OH(ads) → H(ads) + O(ads) on Rh(211) at 7.5 nm⁻² C precoverage, cell cross-section 1.07 nm^2 | harmonic transition-state theory on rev-vdW-DF2 (remark: this method missed its lab check on clean surfaces' barriers; the surface itself rearranges; the search may have missed a lower arrangement of the layer; may include a further rebuilding of the surface) | log10(k_f/s⁻¹) at 200 °C: 1.4 | log10(k_f/s⁻¹) at 300 °C: 3.4 | log10(k_f/s⁻¹) at 400 °C: 4.8 | lg(k_rev/s⁻¹) at 300 °C, site-normalised, unit coverages: 3.6
the reaction C2H2* → 2 CH* on Al-terminated NiAl(100) | harmonic transition-state theory on r2SCAN+rVV10//rev-vdW-DF2 (remark: the same calculation in rev-vdW-DF2 missed its lab check on barriers) | log10(k_f/s⁻¹) at 200 °C: -6.8 | log10(k_f/s⁻¹) at 300 °C: -3.3 | log10(k_f/s⁻¹) at 400 °C: -0.8 | lg(k_rev/s⁻¹) at 300 °C, site-normalised, unit coverages: -6.4 | log10 of the reaction probability per gas-surface collision at 300 °C: 0.0
Ir(CH₂CHCH₂)(CO)₂(ads) → Ir(CH₂CHCH₂)(CO)(ads) + CO(ads) on Ir(100) | harmonic transition-state theory on optB88-vdW//rev-vdW-DF2 (remark: the same calculation in rev-vdW-DF2 missed its lab check on barriers) | log10(k_f/s⁻¹) at 200 °C: 12.3 | log10(k_f/s⁻¹) at 300 °C: 12.4 | log10(k_f/s⁻¹) at 400 °C: 12.5 | lg(k_rev/s⁻¹) at 300 °C, site-normalised, unit coverages: 7.9
CH₃CH₂OH* → CH₂CH₂OH* + H* on Mo(110) precovered with 1.8 CH₂CHCHCH₂/nm², cell cross-section 1.12 nm^2 | harmonic transition-state theory on RPBE//rev-vdW-DF2 (remark: the layer has a lower arrangement that the search missed) | log10(k_f/s⁻¹) at 200 °C: 2.9 | log10(k_f/s⁻¹) at 300 °C: 4.6 | log10(k_f/s⁻¹) at 400 °C: 5.8 | lg(k_rev/s⁻¹) at 300 °C, site-normalised, unit coverages: 3.8
Cp ligand loss, Al(CH₃CH(CH₂)CH₃)2(C5H5)(ads) → Al(CH₃CH(CH₂)CH₃)2(ads) + C5H5(ads), on the Al-terminated RuAl(100) surface | harmonic transition-state theory on rev-vdW-DF2 (remark: this method missed its lab check on barriers; an adsorbate's ring lies on the surface, and has nearly left its metal; no saddle, and the path may rise further) | log10(k_f/s⁻¹) at 200 °C: 11.3 | log10(k_f/s⁻¹) at 300 °C: 11.5 | log10(k_f/s⁻¹) at 400 °C: 11.6
the reaction RuO(CH2CHCHCH2)* → Ru(CH2CHCHCH2)* + O* on Ru(10-15) precovered with 8.9 O per nm², 1.35 nm² cell | harmonic transition-state theory on RPBE//rev-vdW-DF2 (remark: the layer rearranges into a higher form than its reference, and a lower one may exist; the search may have missed a lower arrangement of the layer) | log10(k_f/s⁻¹) at 200 °C: 1.0 | log10(k_f/s⁻¹) at 300 °C: 3.1 | log10(k_f/s⁻¹) at 400 °C: 4.6 | lg(k_rev/s⁻¹) at 300 °C, site-normalised, unit coverages: -0.6
surface reaction Hf(NH₃)Cl_ads → HfCl_ads + NH₃_ads at the Hf/N-terminated (100) surface of HfN | harmonic transition-state theory on RPBE//rev-vdW-DF2 (remark: the saddle is mainly another motion than the bond's breaking) | log10(k_f/s⁻¹) at 200 °C: 7.5 | log10(k_f/s⁻¹) at 300 °C: 8.4 | log10(k_f/s⁻¹) at 400 °C: 9.0 | lg(k_rev/s⁻¹) at 300 °C, site-normalised, unit coverages: 11.1
reaction SiH3CH3* → CH3* + SiH3* on Si-terminated CoSi2(111) precovered with 3.4 (EtCp) per nm², cell cross-section 1.49 nm^2 | harmonic transition-state theory on RPBE//rev-vdW-DF2 (remark: the layer has a lower arrangement that the search missed; only an estimate, as no saddle converged; the reactant is unbound in this method, so this means little) | log10(k_f/s⁻¹) at 200 °C: -28.8 | log10(k_f/s⁻¹) at 300 °C: -21.7 | log10(k_f/s⁻¹) at 400 °C: -16.7
the reaction Al(CH3CH(CH2)CH3)(CH3O)* → Al(CH3CH(CH2)CH3)* + CH3O* on Al-terminated D023-ZrAl3(110) | harmonic transition-state theory on optB88-vdW//rev-vdW-DF2 (remark: the same calculation in rev-vdW-DF2 missed its lab check on barriers) | log10(k_f/s⁻¹) at 200 °C: 5.6 | log10(k_f/s⁻¹) at 300 °C: 6.8 | log10(k_f/s⁻¹) at 400 °C: 7.6 | lg(k_rev/s⁻¹) at 300 °C, site-normalised, unit coverages: 8.9
reaction of adsorbed AlI₂ with adsorbed CuCl to form adsorbed AlClI₂ and an adsorbed copper atom on Al/Cu-terminated θ-CuAl₂(101) | harmonic transition-state theory on optB88-vdW//rev-vdW-DF2 (remark: the same calculation in rev-vdW-DF2 missed its lab check on barriers; the saddle is only one stage's, and another may be higher; DFT didn't follow the whole path) | log10 of the forward rate constant in s⁻¹ at 200 °C, per site at unit coverages: 12.3 | log10 of the forward rate constant in s⁻¹ at 300 °C, per site at unit coverages: 12.3 | log10 of the forward rate constant in s⁻¹ at 400 °C, per site at unit coverages: 12.3 | lg(k_rev/s⁻¹) at 300 °C, site-normalised, unit coverages: 9.8
the reaction HCHO* → HCO* + H* on Si/Ti-terminated C54-TiSi2(131) (axes a < b < c) | harmonic transition-state theory on optB88-vdW//rev-vdW-DF2 (remark: the same calculation in rev-vdW-DF2 missed its lab check on barriers) | log10(k_f/s⁻¹) at 200 °C: 5.1 | log10(k_f/s⁻¹) at 300 °C: 6.4 | log10(k_f/s⁻¹) at 400 °C: 7.4 | lg(k_rev/s⁻¹) at 300 °C, site-normalised, unit coverages: 7.0 | log10 of the reaction probability per gas-surface collision at 300 °C: 0.0
the reaction Al(CH3)3I* → Al(CH3)3* + I* on Al/Cu-terminated η2-CuAl(001) (axes b < c < a) | harmonic transition-state theory on rev-vdW-DF2 (remark: this method missed its lab check on barriers; only an estimate, as no saddle converged) | log10(k_f/s⁻¹) at 200 °C: 9.6 | log10(k_f/s⁻¹) at 300 °C: 10.3 | log10(k_f/s⁻¹) at 400 °C: 10.8 | lg(k_rev/s⁻¹) at 300 °C, site-normalised, unit coverages: 6.7
the reaction cyclo[CH(SiH2)CHCHCHCH]* → cyclo[CH(SiH)CHCHCHCH]* + H* on Mo/Si-terminated tetragonal MoSi2(110) | harmonic transition-state theory on rev-vdW-DF2 (remark: this method missed its lab check on barriers) | log10(k_f/s⁻¹) at 200 °C: 11.1 | log10(k_f/s⁻¹) at 300 °C: 11.5 | log10(k_f/s⁻¹) at 400 °C: 11.8 | lg(k_rev/s⁻¹) at 300 °C, site-normalised, unit coverages: 11.6
splitting of surface-bound SiH₂Cl₂ into surface-bound SiHCl₂ and H on the Co/Si-terminated (100) face of CoSi already carrying 13.7 adsorbed silicon atoms per square nanometer, cell cross-section 1.17 nm^2 | harmonic transition-state theory on rev-vdW-DF2 (remark: this method missed its lab check on clean surfaces' barriers) | log10(k_f/s⁻¹) at 200 °C: 8.1 | log10(k_f/s⁻¹) at 300 °C: 8.8 | log10(k_f/s⁻¹) at 400 °C: 9.3 | lg(k_rev/s⁻¹) at 300 °C, site-normalised, unit coverages: 1.0 | log10 of the reaction probability per gas-surface collision at 300 °C: -3.6
the reaction AlH3(N(CH3)3)* → AlH2(N(CH3)3)* + H* on Al-terminated Al3Ta(110) precovered with 7.2 CH3 per nm², 1.4 nm² cell | harmonic transition-state theory on r2SCAN+rVV10//rev-vdW-DF2 (remark: the same calculation in rev-vdW-DF2 missed its lab check on clean surfaces' barriers; an adsorbed state may be short-lived; the layer has a lower arrangement that the search missed; only an estimate, as no saddle converged; may be too fast, as any rise to the separated fragments isn't counted) | log10(k_f/s⁻¹) at 200 °C: 12.0 | log10(k_f/s⁻¹) at 300 °C: 12.1 | log10(k_f/s⁻¹) at 400 °C: 12.2